Computed values

* ZrAuTl [F-43m], type: ZrBeSi: a second structure type relative volume change on going to the ZrBeSi-type phase -7.9 %, DFT bandgap change ΔEg on going to the ZrBeSi-type phase -0.60 eV